Formula  System  Method  Remark  Result
LiF(100)  ligand transfer F* + Htfac → tfac* + HF (tfac = trifluoroacetylacetonate), which hands tfac to a top Li atom (originally bonded to 5 F), 1.18 nm² cell  r2SCAN+rVV10  -  ZPE correction to the adsorption energy before reaction 0 eV
ZrF4(-111) in the β phase  ligand transfer F* + HCOOH → HCOO* + HF, which hands HCOO to a top Zr atom (originally bonded to 6 F), 1.80 nm² cell  r2SCAN+rVV10  -  ZPE correction to the adsorption energy before reaction 0.08 eV
clean Y2O3(111) slab with the bixbyite structure  ligand transfer O* + COF2 → O-COF* + F*, which hands F to a top Y atom (originally bonded to 5 O), 1.94 nm² cell  r2SCAN+rVV10  -  ZPE correction to the adsorption energy before reaction 0.05 eV; ZPE correction to the reaction energy (separated reactants → product) 0.05 eV
hydroxylated α-Al2O3(0001), with 15.3 bridging OH per nm²  reaction O-AlMe(OiPr)* + O3 → O-Al(OiPr)(OOOMe)* (oxidant's insertion; following O-H* + AlMe2(OiPr) → O-AlMe(OiPr)* + CH4; the grafted Al is bonded to one O and one OH of the surface), 1.37 nm² cell  r2SCAN+rVV10  -  ZPE correction to the adsorption energy of the unreacted adsorbed state 0.03 eV
H/Si(111) at a coverage of one H on every top-layer Si atom  etch step (*Si)Si(OH)3 + H(g) → *Si• + SiH(OH)3(g) (H• breaking the last Si-Si back bond), 1.15 nm² cell  r2SCAN+rVV10  -  zero-point energy correction to the adsorption energy prior to reaction 0.02 eV; zero-point energy correction to the reaction energy from separated reactants to separated products 0.19 eV
clean In0.25Ga0.75N(10-10)  reaction Ga(CH3)3(g) → Ga(CH3)2* + CH3* (dissociative adsorption; Ga(CH3)2 goes to the N atom and CH3 to the Ga atom) at two bonded surface atoms (bare Ga and bare N), 1.39 nm² cell  r2SCAN+rVV10  one random arrangement of the alloy  ZPE correction to the adsorption energy of the unreacted adsorbed state 0.04 eV; ZPE correction to the reaction energy, separated reactants → product 0.06 eV
CoCl2 surface with (10-14) orientation  ligand transfer Cl* + H(Me2amd) → Me2amd* + HCl (Me2amd = N,N'-dimethylacetamidinate), which hands Me2amd to a top Co atom (originally bonded to 5 Cl), 1.49 nm² cell  r2SCAN+rVV10  -  ZPE correction to the adsorption energy before reaction 0.06 eV
ZnF2(110) with a single ZnF2 unit added  ligand transfer F* + Al(CH3)3 → CH3* + AlF(CH3)2, which hands CH3 to the added Zn atom (originally bonded to 5 F), 1.65 nm² cell  r2SCAN+rVV10  -  ZPE correction to the adsorption energy before reaction 0.02 eV